Computed values

Compound, System, Functional, Remark, "log10 permeability in mol/(m s Pa) at 25 °C (dilute-gas limit, median of 5 cells)", "log10 permeability in mol/(m s Pa) at 200 °C (dilute-gas limit, median of 5 cells)", "log10 permeability in mol/(m s Pa) at 400 °C (dilute-gas limit, median of 5 cells)", "log10 permeability in mol/(m s Pa) at 900 °C (dilute-gas limit, median of 5 cells)"
densified SiO2 glass, one CH4 molecule, transition-state theory on PBE0-D3(BJ) on r²SCAN+rVV10 geometries, not checked against measurements; the glass is a bond-switching model; uncertain by an order of magnitude or more; a real film may be far more permeable, -62.5, -45.2, -36.5, -27.5